Calculated properties

MS-B86bl run on Hf-In compound HfIn2 [I4_1/amd], (001) surface, 20.1 Å slab (remark: doubtful: it includes the strain energy of another functional's geometry) finished: surface energy = 1.16 J/m2
vdW-DF-cx run on sodium copper zirconium sulfide (Na2Cu2ZrS4) [C2/m], (001) surface, 6.5 Å slab (remark: doubtful: it includes the strain energy of another functional's geometry) finished: surface energy = 0.44 J/m2
r²SCAN+SOC run on Y-Zr-Ga compound YZr2Ga [Cmcm], (110) surface, 12.5 Å slab finished: surface energy = 1.57 J/m2
GGA-PBEsol run on zirconium iron nickel silicide (ZrFeNiSi2) [I-4m2], (100) surface, 7.4 Å slab finished: surface energy = 2.73 J/m2
PET-OMat-S (machine-learned potential) run on Sc4FeRh3 [I4/mmm], (100) surface, 11.2 Å film finished: surface energy = 1.59 J/m2
HSE run on Pt-Cu compound Pt4Cu3 [I4/mmm], (100) surface, 5.4 Å slab (remark: doubtful: it includes the strain energy of another functional's geometry) finished: surface energy = 1.72 J/m2
N12 run on ordered Hg0.6Zn0.4Te [R3m], (11-20) surface, 4.5 Å slab (remark: doubtful: it includes the strain energy of another functional's geometry) finished: surface energy = 0.06 J/m2
EAM (force field) run on Ag-Cu compound Ag7Cu3 [P4mm], (110) surface, 8.0 Å slab finished: surface energy = 1.10 J/m2
HSE run on AgCd2GaO4 [I-42m], (100) surface, 5.1 Å film (remark: doubtful: it includes the strain energy of another functional's geometry) finished: surface energy = 1.12 J/m2
r²SCAN+SOC run on scheelite DyVO4, (001) surface, 5.6 Å slab (remark: doubtful: it includes the strain energy of another functional's geometry) finished: surface energy = 0.63 J/m2
r²SCAN run on Y-Hf-Ru compound YHf4Ru5 [P4/mmm], (101) surface, 12.7 Å slab finished: surface energy = 2.68 J/m2
rMS-RPBEl run on Cd2ZnSeTe2 [Cmc21], (100) surface, 19.8 Å film (remark: doubtful: it includes the strain energy of another functional's geometry) finished: surface energy = 0.13 J/m2